Calculated properties

At the r2SCAN meta-GGA level, monoclinic K2Sc2SnO6 (C2/m) shows a mean electron effective mass of 0.59 electron masses.
According to r2SCAN meta-GGA, cubic K2NaIrH6 (Fm-3m) has a mean electron effective mass of 0.51 electron masses.